First-principles data

Within HSE06, Cu2InVS4 (Ama2) is found to have a theoretical least direct gap of 2.15 eV and a theoretical band gap with spin-orbit coupling of 2.06 eV.
Within r2SCAN, SrPtAuSn2 intermetallic (P4/nmm, #129) is found to have a mean Bader basin volume (Sr) of 19.7 Å³, a mean Bader basin volume (Pt) of 28.6 Å³, a mean Bader basin volume (Au) of 26.7 Å³ and a mean Bader basin volume (Sn) of 22.5 Å³.
ZrTa4Nb intermetallic (P-3m1, #164) was studied in r2SCAN, where its electrons per atom (filled shells, Zr 4d) equals 3.2, its band centre from the Fermi level (filled shells, Zr 4d) equals -1.67 eV, its electrons per atom (filled shells, Ta 5d) equals 4.0, its band centre from the Fermi level (filled shells, Ta 5d) equals -1.59 eV, its electrons per atom (filled shells, Nb 4d) equals 4.3 and its band centre from the Fermi level (filled shells, Nb 4d) equals -1.60 eV.
Within r2SCAN+U shifted to the HSE06 gap, Mn2TiO6 (P-31m) is found to have a refractive index at long wavelengths of 2.67, an electronic permittivity of 7.14, a refractive index at 589 nm of 2.88, a birefringence at long wavelengths of 0.033, a birefringence at 589 nm of 0.010 and a Abbe number of 9.8.
Within r2SCAN, BaGePoO6 (P-6c2, #188) is found to have a hole mass (in the ab plane) of 3.1 m_e and a hole mass (along c) of 1.7 m_e.
Within r2SCAN, HfTi5Sn3 intermetallic (P6_3/mcm, #193) is found to have an electrons per atom (filled shells, Hf 5d) of 3.3, a band centre from the Fermi level (filled shells, Hf 5d) of -1.86 eV, an electrons per atom (filled shells, Ti 3d) of 3.0, a band centre from the Fermi level (filled shells, Ti 3d) of -1.41 eV, an electrons per atom (filled shells, Sn 5s) of 1.3 and a band centre from the Fermi level (filled shells, Sn 5s) of -8.33 eV.
Ca5Mg2Zn intermetallic (Pbam, #55) was studied in r2SCAN, where its mean Bader charge (Ca) equals 1.16 e, its mean Bader charge (Mg) equals -1.78 e and its mean Bader charge (Zn) equals -2.24 e.
Ti2MnCoIr2Ga2 (P-4m2, #115) was studied in r2SCAN + SOC, where its magnetic anisotropy constant equals -1.89 MJ/m³, its magnetic anisotropy energy equals -0.66 meV per magnetic atom and its spin magnetisation equals 0.19 T.
Within HSE06, silver copper thorium chloride (AgCu2ThCl8) (P-1, #2) is found to have a theoretical band gap of 0.98 eV.
BaCaPdGa intermetallic (R3m, #160) was studied in r2SCAN+rVV10, where its shear modulus equals 5.0 GPa, its Young's modulus equals 14.1 GPa, its Poisson ratio equals 0.40, its density equals 4.46 g/cm³, its hydrostatic bulk modulus equals 19.9 GPa and its universal anisotropy index equals 3.8.
BaSrCaSeO6 (F-43m, #216) was studied in r2SCAN, where its energy above hull equals 10 meV/atom, its cohesive energy equals 4.92 eV/atom and its density equals 5.48 g/cm³.
platinum vanadium selenide (Pt2VSe6) (P2_1/m, #11) was studied in r2SCAN+rVV10, where its site moments (V) equals 1.32 μB.
Sr6PdBi2 (P-62m) was studied in r2SCAN+rVV10, where its net moment equals 0.07 μB per atom.
KGdSiSe4 (P2_1, #4) was studied in r2SCAN+rVV10 shifted to the HSE06 gap, where its refractive index at long wavelengths equals 2.31, its electronic permittivity equals 5.33, its refractive index at 589 nm equals 2.43, its birefringence at long wavelengths equals 0.109, its birefringence at 589 nm equals 0.140 and its Abbe number equals 14.
Ti3Mn2Pt intermetallic (P4/mmm, #123) was studied in r2SCAN, where its plasma frequency equals 3.37 eV, its rms Fermi velocity equals 5.03 ×10⁵ m/s, its resistivity times mean free path equals 24.4 ×10⁻¹⁶ Ω m², its lowest plasma frequency equals 2.70 eV, its highest plasma frequency equals 3.65 eV and its resistivity times mean free path along best axis equals 22.3 ×10⁻¹⁶ Ω m².
Within r2SCAN, Li5Nb6O18 (P1) is found to have a nearest neighbours (Nb–O) of 1.84 Å and a nearest neighbours (Li–O) of 1.97 Å.
La2Y3Sn2 intermetallic (C2/m, #12) was studied in r2SCAN, where its nearest neighbours (Y–Sn) equals 3.12 Å and its nearest neighbours (La–Sn) equals 3.36 Å.
C14H22O8P2S2 (P-1, #2) was studied in r2SCAN+rVV10, where its elastic constant (C45) equals -0.6 GPa, its elastic constant (C46) equals 1.2 GPa and its elastic constant (C56) equals 1.0 GPa.
Within r2SCAN+rVV10, potassium iodide (KI4) (P1, #1) is found to have an electrons per atom (filled shells, K 3p) of 6.0, a band centre from the Fermi level (filled shells, K 3p) of -13.49 eV, an electrons per atom (filled shells, I 5p) of 5.2 and a band centre from the Fermi level (filled shells, I 5p) of -2.08 eV.
nickel palladium telluride (Ni5PdTe12) (C2/m, #12) was studied in r2SCAN+rVV10, where its nearest neighbours (Ni–Te) equals 2.56 Å and its nearest neighbours (Pd–Te) equals 2.68 Å.
Tl2PtBr2Cl4 (I4/mmm, #139) was studied in r2SCAN+rVV10, where its energy above hull equals 3 meV/atom, its cohesive energy equals 3.04 eV/atom, its density equals 6.26 g/cm³ and its formation energy with spin-orbit coupling equals -0.883 eV/atom.
ordered Ba0.75Sr0.25Au (Im-3m, #229) was studied in r2SCAN, where its theoretical band gap with spin-orbit coupling equals 0.00 eV.
calcium platinum phosphide (CaPtP) (I4_1md, #109) was studied in r2SCAN, where its plasma frequency equals 3.31 eV, its rms Fermi velocity equals 4.90 ×10⁵ m/s, its resistivity times mean free path equals 22.8 ×10⁻¹⁶ Ω m², its lowest plasma frequency equals 2.35 eV, its highest plasma frequency equals 3.70 eV and its resistivity times mean free path along best axis equals 18.1 ×10⁻¹⁶ Ω m².
CsHg2 intermetallic (Imma, #74) was studied in r2SCAN, where its nearest neighbours (Hg–Hg) equals 3.12 Å and its nearest neighbours (Cs–Hg) equals 3.80 Å.